Task: estimate the r²SCAN+U result for CsBa7Cu4(AsO4)7(SO4) in Pm.
Answer: heat of formation -2.08 eV per atom